Calculated properties

Cu3NiSb3As5 (Pm)
functional: AM05
density of states within about 0.4 eV of the Fermi level: 0.449 states/eV per atom

W2Hf2SeSTe6 (Pm), same cell size and shape as W2Mo2SeSTe6
functional: DFT-LDA
density of states within about 0.4 eV of the Fermi level: 0.442 states/eV per atom

HfTiSe$_{4}$ (P2$_{1}$/c), at 6 GPa
functional: rSCAN
density of states within about 0.4 eV of the Fermi level: 0.173 states/eV per atom

Ti$_{3}$C$_{2}$Si MAX phase, -0.8% equibiaxial strain in (0001)
functional: DFT (PBE)
density of states within about 0.4 eV of the Fermi level: 0.315 states/eV per atom
energy relative to the unstrained cell: 2.496 meV/atom
mean in-plane stress, positive in tension: -3.278 GPa

TiTaO4 (Cmc21), at 5 GPa
functional: DFT (PBE)
density of states within about 0.4 eV of the Fermi level: 0.379 states/eV per atom
spin polarisation near the Fermi level: 65.88 %
largest spin moment on one atom: 0.735 μB

InAl5N3As3 (P3m1)
functional: r2SCAN+D3(BJ)
density of states within about 0.4 eV of the Fermi level: 0.169 states/eV per atom

HfTi$_{2}$VS$_{8}$ (Pmmm), ε$_{biax}$ = +2% in the (100) plane, all other strains zero
functional: DFT (PBE)
remark: doubtful: the average over energy may be far from the value at the Fermi level itself, and can even change the other way
density of states within about 0.4 eV of the Fermi level: 0.363 states/eV per atom
spin polarisation near the Fermi level: 59.25 %

FeNiO2 (P3m1)
functional: revPBE
density of states within about 0.4 eV of the Fermi level: 0.697 states/eV per atom
spin polarisation near the Fermi level: -78.62 %
largest spin moment on one atom: 3.639 μB

WCo$_{2}$Al (Fm-3m), alternating spin-up and spin-down (110) planes
functional: SCAN
density of states within about 0.4 eV of the Fermi level: 0.436 states/eV per atom
largest spin moment on one atom: 1.287 μB

ZrMoSi$_{4}$ (P2), uniaxially strained by +1.6% along [001]
functional: DFT (PBEsol)
density of states within about 0.4 eV of the Fermi level: 0.317 states/eV per atom

Fe$_{5}$B$_{2}$Si (I4/mcm), uniaxially strained by +1.5% along [001]
functional: DFT (PBEsol)
density of states within about 0.4 eV of the Fermi level: 0.858 states/eV per atom
spin polarisation near the Fermi level: -40.49 %
largest spin moment on one atom: 2.103 μB

skutterudite NaCo4Sb12
functional: DFT (r2SCAN)
density of states within about 0.4 eV of the Fermi level: 0.364 states/eV per atom